First-principles data

Formula; Symmetry; System; Method; Remark; Result; measured
Y6IrIn2; Amm2; -; r2SCAN meta-GGA; -; "V_zz(Ir) 33.7 ×10²¹ V/m²; asymmetry parameter of the electric field gradient at Ir 0.24; magnitude of e²qQ/h at the Ir site 665 MHz; position of the highest-frequency peak in the iridium NQR spectrum 335 MHz; asymmetry parameter of the electric field gradient at In 0.11"; -
Sc5MnRh6; Immm; -; r2SCAN + SOC; -; "Mn orbital magnetic moment (spin quantization axis along a) 0.012 μB; orbital magnetic moment of manganese with spins along c 0.013 μB"; -
Ca6Al2O; C2/m; -; r2SCAN meta-GGA; -; average volume per atom 26.8 Å³ per atom; -
ordered BaTe0.5Se1.5; Immm; electrons as charge carriers; r2SCAN + SOC; The undoped crystal's own electrons and holes change the coefficient by 10 μV/K or more up to 10²⁰ per cm³ at 300 K, up to 10²¹ at 600 K and up to 10²¹ at 900 K, and the second set's often at heavier doping and lower temperature too. Those values, of which some even have their sign reversed, hang on the overlap, and on giving electrons and holes the same relaxation time. r2SCAN can close a real gap. HSE06 gives these bands no gap; "thermoelectric power (TEP) at 900 K with doping of 1e+20 per cubic centimetre -2 uV/K; thermoelectric power (TEP) at 900 K with doping of 1e+21 per cubic centimetre 2 uV/K"; -
Ba2BiInSe5; Cmc21; Mn substitutional on In; r2SCAN+rVV10 with HSE06 band edges; -; "acceptor ionization energy (0/-1) 0.45 eV; transition level ε(0/-1) measured down from the CBM 1.33 eV"; -
Mn2TeS6; C2/m; -; r2SCAN + SOC; -; "Mn orbital magnetic moment (spin quantization axis along [302]) 0.003 μB; orbital magnetic moment of manganese with spins along the b axis 0.005 μB"; -
monoclinic strontium metaniobate; -; W substitutional on Nb, site 4e, (x, y, z) = (0.01, 0.53, 0.14), μ limit with the lowest defect E_form; r2SCAN with HSE06 band edges; -; "formation energy at the VBM for charge state +1 -3.58 eV; formation energy at the VBM for charge state 0 0.50 eV; formation energy at the VBM for charge state -1 4.76 eV"; -
V2Fe3Zn2; Cmmm; -; r2SCAN + SOC; -; "magnetocrystalline anisotropy constant 0.27 MJ/m³; E_MAE 0.032 meV per magnetic atom"; -
TiVWMn; F-43m; -; r2SCAN meta-GGA; -; "average vanadium spin moment with its induced spin polarisation included 1.39 μB; average manganese spin moment with its induced spin polarisation included 0.97 μB"; -
TiRhAs; F-43m; -; HSE06 + SOC; -; undoped Seebeck coefficient α at 900 K (scattering rate ∝ DOS) 603 uV/K; -
Fe3Rh; P4/mmm; -; r2SCAN + SOC; -; "orbital magnetic moment of rhodium with spins along c 0.060 μB; Rh orbital magnetic moment (spin quantization axis along a) 0.056 μB"; -
Ca12AgZn6; Im-3; -; r2SCAN meta-GGA; -; "asymmetry parameter of the electric field gradient at Zn 0.90; magnitude of e²qQ/h at the Zn site 9.28 MHz; position of the highest-frequency peak in the zinc NQR spectrum 2.50 MHz"; -
BaAuVTe3; P21/m; Au-197 Mossbauer data; r2SCAN+rVV10; -; "Au quadrupole splitting -1.70 mm/s; V_zz(Au) -15.8 ×10²¹ V/m²; asymmetry parameter of the electric field gradient at Au 0.31"; -
Sr2Si5N8; Pmn21; -; r2SCAN meta-GGA; signs depend on the cell's orientation; second-order NLO tensor element d33 0.12 pm/V; -
Ba5Zn; C2/m; -; r2SCAN meta-GGA; -; "V_zz(Zn) -1.88 ×10²¹ V/m²; asymmetry parameter of the electric field gradient at Zn 0.50; magnitude of e²qQ/h at the Zn site 5.53 MHz; position of the highest-frequency peak in the zinc NQR spectrum 1.59 MHz"; -
Sr2YOsO6; P21/c; 189Os Mössbauer spectrum; r2SCAN meta-GGA; -; "quadrupolar coupling constant at the Os nucleus 0.81 mm/s; V_zz(Os) 1.13 ×10²¹ V/m²; asymmetry parameter of the electric field gradient at Os 0.82"; -
SrMg3(CO3)4; R32; 300 K; r2SCAN meta-GGA; -; "ω at 50% κ_ph accumulation (100 nm grains) 102 cm-1; ω at 90% κ_ph accumulation (100 nm grains) 226 cm-1"; -
rock salt europium(II) oxide; -; -; r2SCAN+U; -; "bandwidth of the spin-wave dispersion 15 meV; D_sw 29 meV Å²; exchange stiffness constant 2.5 pJ/m"; spin-wave stiffness = 10.8 meV Å²
AuSn4Sb2; C2/m; Au-197 Mossbauer data; r2SCAN+rVV10; -; "Au quadrupole splitting -1.20 mm/s; V_zz(Au) -10.9 ×10²¹ V/m²; asymmetry parameter of the electric field gradient at Au 0.47"; -
Ca2Ni3PtSb4; P-4m2; -; r2SCAN meta-GGA; -; "V_zz(Pt) -1.90 ×10²¹ V/m²; asymmetry parameter of the electric field gradient at Pt 0.00"; -
NaAgZnF4; Imma; antisite Zn on the Na sublattice; r2SCAN with HSE06 band edges; further charges may be stable; transition level ε(+1/-1) measured down from the CBM 0.28 eV; -
TiPt2Au; P4/mmm; -; r2SCAN meta-GGA; -; "V_zz(Pt) -14.8 ×10²¹ V/m²; asymmetry parameter of the electric field gradient at Pt 0.00"; -
SrBiS2F; P4/nmm; antisite S on the F sublattice; r2SCAN+rVV10 with HSE06 band edges; By its imaginary polar vibration the perfect crystal would distort at 0 K, and these numbers are for the undistorted form; "ZPL energy for hole capture by the -1 charge state 1.00 eV; reorganization energy for hole capture by the q = -1 defect 0.58 eV; mean phonon energy ħω for hole capture at q = -1 21 meV; lower bound on the Huang–Rhys factor S for hole capture in charge state -1 27.7; classical hole capture barrier (q = -1) 0.08 eV; luminescence band maximum for radiative capture of a hole by the defect with charge -1 0.42 eV"; -
Ag4Au4Ga; I4/mmm; Au-197 Mossbauer data; r2SCAN meta-GGA; -; "Au quadrupole splitting -0.33 mm/s; V_zz(Au) -2.90 ×10²¹ V/m²; asymmetry parameter of the electric field gradient at Au 0.66"; -